First-principles data

r2SCAN predicts that Y2Ag [Pnma] has a real permittivity ε′ at 633 nm of -2.6 and an ε2 at 633 nm of 15.